First-principles data

[r2SCAN] Zr₂B₂N (P-6m2): resistivity at 300 K = 26.4 μΩ cm